First-principles data

Q: What does LAK with a full core hole on r²SCAN geometries give for an O atom (neighbours Ga at 1.84 Å (which has 4 O), Zn at 2.05 Å (4 O), Zn at 2.05 Å (4 O), Zn at 2.09 Å (4 O)) in amorphous Ga-Zn-O with Ga:Zn = 1:2 (defect-free, melt-quenched sample 5, broadened by 1 eV, energy scale aligned to the experimental peak of ZnO) (remark: such values missed their lab check; a learned potential made the glass)?
A: The onset of the O K-edge absorption (where the cross-section reaches 0.25 Mb) is 532.50 eV, the centroid of the O K-edge absorption (over 528 to 548 eV) is 538.38 eV and the peak energy of the O K-edge absorption (the only peak) is 535.8 eV.

Q: What does r²SCAN with a full core hole give for an O atom (of a hydroxyl; neighbours Zn at 2.10 Å (which has 4 O), In at 2.21 Å (5 O), In at 2.28 Å (5 O); H at 1.007 Å; 1.01 Å from the defect) at interstitial H (charge +1; as a hydroxyl; nearest metals Ga at 2.5 Å, Zn at 2.6 Å, In at 2.7 Å, Zn at 2.8 Å and In at 3.0 Å) in amorphous 2:1:1 indium-gallium-zinc oxide (1 eV line broadening, absolute energy scale set by the measured peak of ZnO) (remark: such values missed their lab check; a learned potential made the glass; includes a lasting rearrangement of the glass)?
A: The onset of the O K-edge absorption (where the cross-section reaches 0.25 Mb) is 532.82 eV, the centroid of the O K-edge absorption (over 528 to 548 eV) is 539.58 eV, the peak energy of the O K-edge absorption (1st of 3 peaks) is 534.2 eV, the peak energy of the O K-edge absorption (2nd of 3 peaks) is 540.0 eV and the peak energy of the O K-edge absorption (3rd of 3 peaks) is 545.9 eV.